First-principles data

Formula  Space group  System  Functional  Remark  Result  lab value
NiPtCu8  P4/m  -  HSE06 hybrid DFT  -  theoretical energy band gap 0.0 eV  -
AlVO4  Cmcm  -  DFT (PBEsol)  -  hole effective mass (harmonic mean over directions) 1.871 m₀; polycrystalline shear modulus in the Voigt-Reuss-Hill approximation 70.16 GPa; Hill-averaged Young's modulus 174.6 GPa; highest zone-center phonon frequency of the computed cell 978.6 cm^-1; Poisson's ratio (Voigt–Reuss–Hill average) 0.244; longitudinal wave velocity of the polycrystalline aggregate 7.551 km/s  -
α-PbO2  Pbcn  -1% uniaxial strain along [100]  PET-OMAD-S+D3(BJ) (machine-learned potential)  -  E_strain 0.354 meV atom⁻¹; uniaxial stress (tension positive) -0.816 GPa  -
CaZn3Se4  P-43m  -  GLLB-SC  -  theoretical minimum direct band gap 2.493 eV  -
TiAgGa  Amm2  -  PET-OMat-S (machine-learned potential)  -  Debye temperature (elastic) 341.2 K  -
BiFeB2O6  R-3  on the lattice of YFeB2O6  r2SCAN-L  -  magnetic moment per atom 0.5 μ_B/atom  -
In4AlSb5  I-4m2  +2.25% shear strain between [110] and [001]  DFT (PBEsol)  -  lowest optical phonon frequency at Γ (imaginary shown as negative) 33.95 cm^-1  -
Sr2AuCu  R3m  -  MACE-MPA-0 (machine-learned potential)  -  incompressibility 21 GPa  -
NiCuIn  Imma  -  HISS  -  theoretical energy band gap 0.0 eV  -
VMn2  C2/m  on the lattice of VMo2  DFT-LDA  doubtful  magnetic moment per atom 1.0 μ_B/atom  -
CsSe  P-6m2  -  r2SCAN meta-GGA  -  theoretical minimum direct band gap 1.689 eV  -
B2NP  I-42d  +2% uniaxial strain along [100]  vdW-DF-cx  -  volume 9 Å³ per atom  -
Ti4C2SbTe  P-6m2  -  PET-OMat-S (machine-learned potential)  -  lowest optical phonon frequency at Γ (imaginary shown as negative) 85.33 cm^-1  -
InB3As4  P-4m2  -  DFT (PBEsol)  -  DOS within ~0.2 eV of E_F 0.072 states/eV per atom  -
Hf4Al3  P6/mmm  -  optB88-vdW  -  theoretical energy band gap 0.0 eV  -
Pb2ZnSSe2  Imm2  -  DFT-LDA  -  volume 23 Å³ per atom  -
Mg2ZnO3  P-3m1  -  r2SCAN meta-GGA  -  a 2.991 Å; c-axis length 7.306 Å; ρ 4.751 g/cm3; average nearest-neighbor distance ⟨d_NN⟩ 2.104 Å; mean Zn–neighbor distance (6 nearest neighbors) 2.135 Å  -
Lu3AsS2  P-3m1  -  BEEF-vdW  -  DOS within ~0.2 eV of E_F 0.360 states/eV per atom  -
Ni3Sn  P63/mmc  -  SevenNet-l3i5 (machine-learned potential)  -  lowest optical phonon frequency at Γ (imaginary shown as negative) 82.53 cm^-1  -
Al4PAs2Sb  R3m  -  DFT-LDA  -  effective mass of electrons 0.32 m₀  -
Zr2VMo3N6  P312  -  PET-OMat-S (machine-learned potential)  -  lowest optical phonon frequency at Γ (imaginary shown as negative) 103.2 cm^-1  -
Hf2SnS2Se4  P3m1  -  PET-OMAD-S+D3(BJ) (machine-learned potential)  -  polycrystalline shear modulus in the Voigt-Reuss-Hill approximation 28.42 GPa; Hill-averaged Young's modulus 69.87 GPa; single-crystal elastic constant C11 120.5 GPa; single-crystal elastic constant C12 29.26 GPa; single-crystal elastic constant C13 18.47 GPa; single-crystal elastic constant C33 50.63 GPa  -
InGa3PSb3  Pmm2  -  M08-HX  doubtful  theoretical minimum direct band gap 2.793 eV  -
MoP2  C2/m  -  HISS  -  DOS within ~0.2 eV of E_F 0.112 states/eV per atom; polycrystalline shear modulus in the Voigt-Reuss-Hill approximation 146.4 GPa; Hill-averaged Young's modulus 357.8 GPa; Poisson's ratio (Voigt–Reuss–Hill average) 0.221; longitudinal wave velocity of the polycrystalline aggregate 8.132 km/s; transverse wave speed c_T in a polycrystalline solid 4.864 km/s  -
VSnS2Se2  P-3m1  +2% biaxial strain in the (0001) plane, other dimensions held  rVV10  -  magnetic moment per atom 0.2 μ_B/atom  -
TiMoN  Imma  -  DFT-LDA  -  volume 12 Å³ per atom  -
LaYAuPd  F-43m  -  r2SCAN meta-GGA  -  ρ 9.134 g/cm3; average nearest-neighbor distance ⟨d_NN⟩ 3.154 Å; a 7.283 Å; mean distance d_avg of the 8 nearest atoms from the Au site 3.154 Å  -
pyrite-type ZnO2  -  +1% biaxial strain in the (110) plane  r2SCAN+D4  -  E_strain 1.645 meV atom⁻¹; average in-plane normal stress (+ tensile, − compressive) 2.737 GPa  -
GaSbO4  P21/c  -  HSE12s  -  theoretical energy band gap 3.9 eV  -
SrAg  R-3m  -  r2SCAN meta-GGA  -  ρ 4.422 g/cm3; average nearest-neighbor distance ⟨d_NN⟩ 3.040 Å; a 4.706 Å; c-axis length 22.96 Å; mean distance d_avg of the 3 nearest atoms from the Ag site 2.718 Å  SrAg (orthorhombic, Pnma): density = 5.13 g/cm³ (X-ray diffraction)
TiRuPt  P63/mmc  -  r2SCAN meta-GGA  -  ρ 12.89 g/cm3; average nearest-neighbor distance ⟨d_NN⟩ 2.575 Å; a 4.360 Å; c-axis length 5.382 Å; mean distance d_avg of the 14 nearest atoms from the Ru site 2.831 Å  -
Ba3SrC8  C2  +3.6% shear strain between [100] and [010]  DD-RSH-CAM+SOC  -  theoretical energy band gap 4.9 eV  -